Calculated properties

formula  case  method  r(Cl-Al) at the TS, bond formed [angstrom]  r(Si-F) at the TS, bond formed [angstrom]  silicon-chlorine distance in the transition-state geometry, for the bond that breaks [angstrom]  lower bound on ν‡, the imaginary frequency at the saddle point [cm-1]
α-phase AlF3(11-20)  ligand transfer F* + SiHCl(CH3)2 → Cl* + SiHF(CH3)2, which hands Cl to a top Al atom (originally bonded to 5 F), 1.39 nm² supercell  r2SCAN+rVV10  2.26  2.04  2.61  139